Relaxed structures from a DFT study of Sc on Hf's site next to Sr on Hf's site in HfZrO4 (Pc)

They can include metastable forms and reference structures, such as a clean host or a free molecule. Learned potentials proposed many of the starting structures, and made any amorphous part.

A periodic cell (Hf22O96ScSrZr24, charge -3), relaxed in r2SCAN:
144
Lattice="-5.2808 -10.1022 5.078 -5.2348 5.0511 -10.1561 5.2962 -5.0511 -10.1561" pbc="T T T"
Zr -0.162 -1.161 -17.774
O -1.5 -5.021 -16.576
O -1.323 0.404 -16.541
O -0.825 -1.968 -16.126
Hf -2.447 -6.253 -15.214
Sr 0.128 -3.794 -15.203
Sc -2.425 -1.14 -15.247
O -3.861 -5.269 -13.968
O -3.848 -0.179 -13.964
O -1.195 0.225 -13.969
O -1.323 -4.999 -13.854
O -4.56 -7.94 -13.416
O -1.899 -7.312 -13.421
O -4.535 -2.895 -13.402
O -1.853 -2.214 -13.41
O 0.788 -2.858 -13.059
Zr -2.765 -8.948 -12.691
Zr -5.384 -6.229 -12.681
Zr -0.124 -6.237 -12.684
Zr -2.747 -3.886 -12.705
Zr 2.504 -3.879 -12.665
Zr -0.162 -1.168 -12.671
Zr -2.761 1.163 -12.728
O -4.004 -10.271 -11.425
O -1.357 -9.903 -11.421
O 1.251 -5.252 -11.376
O -3.995 -5.231 -11.406
O 3.907 -4.868 -11.426
O -1.365 -4.844 -11.366
O -4.002 -0.189 -11.43
O -1.386 0.201 -11.406
O -3.322 -7.903 -10.856
O -5.932 -2.177 -10.865
O -3.316 2.187 -10.879
O -5.909 -7.163 -10.793
O -0.691 -7.24 -10.84
O -3.308 -2.86 -10.837
O -0.679 -2.144 -10.776
O 2.014 -2.924 -10.697
Hf -2.418 -11.264 -10.168
Hf -5.09 -8.938 -10.174
Hf 0.215 -8.931 -10.16
Hf 2.825 -6.221 -10.177
Hf -5.06 1.183 -10.163
Hf -2.428 -6.223 -10.142
Hf -5.053 -3.862 -10.148
Hf 0.205 -3.864 -10.148
Hf -2.439 -1.166 -10.14
O -3.837 -10.309 -8.898
O -1.185 -9.891 -8.885
O 1.43 -5.261 -8.884
O -3.814 -5.238 -8.881
O -6.441 -4.854 -8.887
O -1.185 -4.851 -8.865
O 4.047 -4.849 -8.927
O -3.835 -0.175 -8.928
O -6.437 0.187 -8.91
O -1.184 0.188 -8.888
O -1.912 -12.276 -8.352
O 3.32 -7.242 -8.426
O -7.178 -2.197 -8.372
O -4.552 2.182 -8.361
O -4.561 -7.948 -8.312
O 0.683 -7.939 -8.344
O -7.2 -7.198 -8.321
O -1.941 -7.21 -8.314
O -4.56 -2.891 -8.311
O 0.677 -2.885 -8.299
O -1.949 -2.147 -8.3
Zr -0.148 -11.285 -7.621
Zr -2.781 -8.932 -7.62
Zr 2.481 -8.896 -7.584
Zr -5.404 -6.241 -7.624
Zr -0.129 -6.224 -7.609
Zr -8.027 -3.871 -7.622
Zr -2.772 -3.859 -7.592
Zr 2.482 -3.867 -7.624
Zr -5.4 -1.164 -7.594
Zr -0.14 -1.172 -7.603
Zr -2.781 1.182 -7.61
O -9.29 -5.254 -6.352
O 1.217 -5.193 -6.361
O -3.884 -0.337 -6.421
O -4.02 -10.3 -6.321
O 1.178 -10.311 -6.326
O -1.411 -9.915 -6.336
O -4.031 -5.257 -6.334
O -6.659 -4.872 -6.337
O -1.4 -4.868 -6.332
O -1.336 0.232 -6.333
O -3.193 2.281 -5.915
O -0.705 -12.295 -5.779
O -3.334 -7.924 -5.772
O 1.899 -7.942 -5.798
O -5.954 -7.247 -5.794
O -0.711 -7.233 -5.777
O -8.608 -2.885 -5.797
O 1.924 -2.833 -5.767
O -5.961 -2.213 -5.767
O -0.709 -2.178 -5.785
O -3.308 -2.921 -5.718
Hf 0.187 -13.994 -5.089
Hf -2.442 -11.279 -5.054
Hf -5.08 -8.935 -5.074
Hf 0.192 -8.923 -5.083
Hf -7.704 -6.241 -5.082
Hf -2.448 -6.227 -5.083
Hf -5.08 -3.885 -5.065
Hf 0.191 -3.875 -5.084
Hf -2.457 -1.149 -5.085
O -3.839 -10.295 -3.806
O -1.217 -9.901 -3.806
O -3.832 -5.268 -3.807
O -9.082 -5.223 -3.843
O -6.453 -4.89 -3.815
O -1.213 -4.858 -3.825
O -1.185 0.186 -3.825
O -3.773 -0.282 -3.71
O -4.559 -7.946 -3.255
O -7.161 -7.235 -3.297
O -1.932 -7.214 -3.258
O 0.705 -2.873 -3.27
O -1.913 -2.191 -3.25
O -1.944 -12.225 -3.195
O -4.585 -2.92 -3.232
Zr -0.136 -6.22 -2.561
Zr -2.783 -3.869 -2.551
Zr -0.153 -1.183 -2.553
Zr -2.774 -8.921 -2.539
Zr -5.404 -6.241 -2.537
O -4.018 -10.285 -1.261
O -1.391 -9.883 -1.255
O -4.018 -5.243 -1.257
O -1.396 -4.858 -1.274
O -3.326 -7.912 -0.709
O -5.906 -7.19 -0.677
O -3.36 -2.864 -0.726
O -0.72 -2.186 -0.73
Hf -2.446 -11.269 -0.001
Hf -5.083 -8.918 -0.005
Hf -2.441 -6.216 0.002
O -3.836 -10.28 1.256
O -3.843 -5.242 1.271
O -4.582 -7.939 1.833
